First-principles data

When Au on Si's site in beta-Si3N4 (space group P63/m) (net spin 1 μB at charge 0 and 0 μB at charge -1) is calculated with HSE06 (remark: the spin is unsure; such values missed their lab check), the Franck–Condon energy E_FC in final charge state 0, from the ground-state geometry of initial charge state -1 is 0.58 eV, the S (q = 0, from the q = -1 geometry) is 15, the ħΩ (charge 0, 0/-1 configuration coordinate) is 28 meV, the Franck–Condon energy E_FC in final charge state -1, from the ground-state geometry of initial charge state 0 is 0.64 eV, the S (q = -1, from the q = 0 geometry) is 16 and the ħΩ (charge -1, 0/-1 configuration coordinate) is 31 meV.
When substitutional W on the Si site in cobalt monosilicide (CoSi) (space group P2_13, cubic) is calculated with RPBE (remark: not checked against measurements), the formation energy above that of the most favorable W site, at the Co-rich extreme where the formation energy of a native defect falls to zero is 0.00 eV, the formation energy above that of the most favorable W site, at the Si-rich extreme where the formation energy of a native defect falls to zero is 1.49 eV and the defect formation energy relative to the lowest-energy W site, with chemical potentials halfway between their extremes is 0.00 eV.